DFT results

NiZn₇ intermetallic (Fm-3m, cubic); DFT (r2SCAN); 3d-projected electron count per Ni site in the occupied bands 9.1; occupied Ni 3d band centre relative to EF -1.88 eV; 3d-projected electron count per Zn site in the occupied bands 10; occupied Zn 3d band centre relative to EF -8.07 eV
Cr₆CN₃ (P1, triclinic); DFT (r2SCAN); 3d-projected electron count per Cr site in the occupied bands 4.7; occupied Cr 3d band centre relative to EF -2.89 eV; 2p-projected electron count per C site in the occupied bands 3.4; occupied C 2p band centre relative to EF -4.42 eV; 2p-projected electron count per N site in the occupied bands 4.2; occupied N 2p band centre relative to EF -5.76 eV
Sr₂Zn₄Ge₃Si (P-4m2, tetragonal); DFT (r2SCAN); 3d-projected electron count per Zn site in the occupied bands 10; occupied Zn 3d band centre relative to EF -7.81 eV; 4s-projected electron count per Ge site in the occupied bands 1.7; occupied Ge 4s band centre relative to EF -8.72 eV; 4p-projected electron count per Ge site in the occupied bands 3.9; occupied Ge 4p band centre relative to EF -2.88 eV
K2PbPaS4 (P2/m); r²SCAN+rVV10; 3p-projected electron count per K site in the occupied bands 6.0; potassium 3p band centre (filled states only, valence band top at zero) -14.71 eV; 6s-projected electron count per Pb site in the occupied bands 1.9; lead 6s band centre (filled states only, valence band top at zero) -7.68 eV; 6p-projected electron count per Pb site in the occupied bands 1.5; 6d-projected electron count per Pa site in the occupied bands 2.3
C12H20F2GeN2O2 (C2/c); r²SCAN+rVV10; 2p-projected electron count per F site in the occupied bands 5.6; fluorine 2p band centre (filled states only, valence band top at zero) -2.84 eV
Sr₂Ir₃AgSn₄ intermetallic (P-4m2, tetragonal); DFT (r2SCAN); 5d-projected electron count per Ir site in the occupied bands 8.3; occupied Ir 5d band centre relative to EF -2.38 eV; 4d-projected electron count per Ag site in the occupied bands 9.8; occupied Ag 4d band centre relative to EF -5.56 eV; 5s-projected electron count per Sn site in the occupied bands 1.5; occupied Sn 5s band centre relative to EF -7.86 eV
cubic CsMgPO₄·6H₂O; DFT (r2SCAN); 2p-projected electron count per O site in the occupied bands 5.1; oxygen 2p band centre (filled states only, valence band top at zero) -3.00 eV
Sc6Cu2Ag (Immm); DFT (r2SCAN); 3d-projected electron count per Sc site in the occupied bands 1.9; occupied Sc 3d band centre relative to EF -1.18 eV; 3d-projected electron count per Cu site in the occupied bands 9.7; occupied Cu 3d band centre relative to EF -3.60 eV; 4d-projected electron count per Ag site in the occupied bands 9.7; occupied Ag 4d band centre relative to EF -5.21 eV
Na6CaCl8 (Fm-3m); DFT (r2SCAN); 3p-projected electron count per Cl site in the occupied bands 5.8; chlorine 3p band centre (filled states only, valence band top at zero) -0.79 eV
BaPdGa3 (Cmcm); DFT (r2SCAN); 4p-projected electron count per Ga site in the occupied bands 2.2; occupied Ga 4p band centre relative to EF -2.74 eV
C₁₂H₁₆K₂MgN₁₂O₁₆ (C2/m, monoclinic); r²SCAN+rVV10; 3p-projected electron count per K site in the occupied bands 6.0; potassium 3p band centre (filled states only, valence band top at zero) -10.39 eV; 2p-projected electron count per C site in the occupied bands 1.8; carbon 2p band centre (filled states only, valence band top at zero) -6.34 eV; 2p-projected electron count per O site in the occupied bands 4.8; oxygen 2p band centre (filled states only, valence band top at zero) -2.78 eV
ScZrV2Sb2 (I4mm); DFT (r2SCAN); 3d-projected electron count per Sc site in the occupied bands 2.0; occupied Sc 3d band centre relative to EF -2.02 eV; 4d-projected electron count per Zr site in the occupied bands 3.3; occupied Zr 4d band centre relative to EF -2.21 eV; 3d-projected electron count per V site in the occupied bands 4.0; occupied V 3d band centre relative to EF -1.74 eV